## cubic spinel Ga₂O₄Zn
r²SCAN+rVV10 results
energy separation to the next conduction band at the CBM: 3.58 eV
minimum splitting between the top two valence bands near the VBM: 0.00 eV
minimum eigenvalue of the hole effective-mass tensor: 2.05 m_e
effective hole mass m_h* along the direction of largest mass: 2.05 m_e
magnitude of the exchange splitting of the valence band edge: 0.00 eV
VB1–VB2 splitting at the VBM: 0.38 eV

## GaInS₃ (P6₁, no. 169)
r²SCAN+rVV10 results
energy separation to the next conduction band at the CBM: 0.44 eV
minimum splitting between the top two valence bands near the VBM: 0.00 eV
minimum eigenvalue of the hole effective-mass tensor: 1.82 m_e
effective hole mass m_h* along the direction of largest mass: 4.58 m_e
magnitude of the exchange splitting of the valence band edge: 0.00 eV
VB1–VB2 splitting at the VBM: 0.04 eV

## beta-In₂S₃
r2SCAN results
energy separation to the next conduction band at the CBM: 0.61 eV
minimum splitting between the top two valence bands near the VBM: 0.00 eV
minimum eigenvalue of the hole effective-mass tensor: 1.06 m_e
magnitude of the exchange splitting of the valence band edge: 0.00 eV
VB1–VB2 splitting at the VBM: 0.17 eV

## delafossite CuN₂Ta (R3̄m, no. 166)
r²SCAN+rVV10 results
energy separation to the next conduction band at the CBM: 2.84 eV
minimum splitting between the top two valence bands near the VBM: 0.00 eV
minimum eigenvalue of the hole effective-mass tensor: 0.34 m_e
effective hole mass m_h* along the direction of largest mass: 0.59 m_e
magnitude of the exchange splitting of the valence band edge: 0.00 eV
VB1–VB2 splitting at the VBM: 0.00 eV

## Be₂CdSe₃ (Fdd2, no. 43)
r²SCAN+rVV10 results
energy separation to the next conduction band at the CBM: 0.06 eV
minimum splitting between the top two valence bands near the VBM: 0.00 eV
minimum eigenvalue of the hole effective-mass tensor: 0.38 m_e
effective hole mass m_h* along the direction of largest mass: 3.14 m_e
magnitude of the exchange splitting of the valence band edge: 0.00 eV
VB1–VB2 splitting at the VBM: 0.05 eV

## GaO₆Sc₃ (Ia3̄, no. 206)
r²SCAN+rVV10 results
energy separation to the next conduction band at the CBM: 1.23 eV
minimum splitting between the top two valence bands near the VBM: 0.00 eV
minimum eigenvalue of the hole effective-mass tensor: 7.17 m_e
effective hole mass m_h* along the direction of largest mass: 7.17 m_e
magnitude of the exchange splitting of the valence band edge: 0.00 eV
VB1–VB2 splitting at the VBM: 0.01 eV

## ilmenite MgO₃Ti
r2SCAN results
energy separation to the next conduction band at the CBM: 0.26 eV
minimum splitting between the top two valence bands near the VBM: 0.00 eV
minimum eigenvalue of the hole effective-mass tensor: 3.81 m_e
effective hole mass m_h* along the direction of largest mass: 5.10 m_e
magnitude of the exchange splitting of the valence band edge: 0.00 eV
VB1–VB2 splitting at the VBM: 0.27 eV

## Al2SiO5 (Pnnm)
r2SCAN results
energy separation to the next conduction band at the CBM: 2.11 eV
minimum splitting between the top two valence bands near the VBM: 0.05 eV
minimum eigenvalue of the hole effective-mass tensor: 2.43 m_e
effective hole mass m_h* along the direction of largest mass: 11.85 m_e
magnitude of the exchange splitting of the valence band edge: 0.00 eV
VB1–VB2 splitting at the VBM: 0.17 eV